Calculated properties

crystal  space group  system  functional  remark  result
Ag<sub>7</sub>Cu<sub>2</sub>  P-3m1, #164  -  SevenNet-l3i5 (machine-learned potential)  -  volume 16.8 Å³ per atom
Ba2YAg3Bi4  P-4m2  neutral Y-on-Ba antisite, 30-atom cell  PBEsol  -  density of states within about 0.4 eV of the Fermi level 0.453 states/eV per atom
Fr2NiCl6  Fm-3m  neutral Cl vacancy, 36-atom cell  HSE06  -  calculated widest gap near the Fermi level 1.837 eV; calculated gap between filled and empty levels 1.837 eV; net spin moment of the cell 1 μB; largest spin moment on one atom 0.986 μB
Pd<sub>5</sub>AuCu<sub>8</sub>  Amm2, #38  -  r2SCAN  -  formation energy -0.10 eV per atom
Ti<sub>8</sub>TaWCo<sub>6</sub>  I4/mmm, #139  -  HSE06  -  calculated band gap 0.00 eV
Ru<sub>3</sub>CuAl<sub>6</sub>  Amm2, #38  -  vdW-DF3-opt2  -  density of states within about 0.4 eV of the Fermi level 0.342 states/eV per atom
ScTiN  Pnma  (100) surface, 10.6 Å film  LDA  doubtful: it includes the strain energy of another functional's geometry  surface energy 2.08 J/m²
SiGe  P-6m2, #187  Sn at the Ge position (site 1 of 3), 1 in 24  HSE06  doubtful: it includes the strain energy of another functional's geometry  substitution energy 0.51 eV
Mo<sub>2</sub>CrPtN  P4/mmm, #123  neutral missing Cr atom, 30-atom cell  SOGGA11  -  density of states within about 0.4 eV of the Fermi level 0.978 states/eV per atom; spin polarisation near the Fermi level 0.00 %; net spin moment of the cell 3.839 μB; largest spin moment on one atom 1.369 μB
SrRhO6At  P312  -  HSE06  -  volume 14.7 Å³ per atom
Sr<sub>2</sub>CuCrO<sub>3</sub>S  P4/nmm, #129  Ni at the Cu position, 25% Ni  HSE06  -  net spin moment of the cell 13 μB; largest spin moment on one atom 2.487 μB
SrPbZr3O8  Cm  -  PBEsol  -  formation energy -3.03 eV per atom
MoV<sub>4</sub>SSe<sub>9</sub>  R3m, #160  neutral missing vanadium atom (site 4 of 4), 45-atom cell  r2SCAN+D3(BJ)  -  density of states within about 0.4 eV of the Fermi level 0.279 states/eV per atom; largest spin moment on one atom 1.210 μB
sodalite-type Mg<sub>4</sub>P<sub>6</sub>N<sub>12</sub>S  -  Ag at the Mg position, 12.5% Ag  r2SCAN  -  net spin moment of the cell 1 μB; largest spin moment on one atom 0.285 μB
SrPd<sub>2</sub>Au<sub>4</sub>  I4/mmm, #139  neutral missing Pd atom, 28-atom cell  r2SCAN  -  mean outward shift of the defect site's first shell of neighbours -0.015 Å; largest shift of a host atom 0.110 Å
Ca<sub>2</sub>Ru<sub>3</sub>O<sub>8</sub>  P1, #1  -  HSE06  -  calculated widest gap near the Fermi level 1.439 eV; calculated gap between filled and empty levels 1.439 eV; largest spin moment on one atom 1.294 μB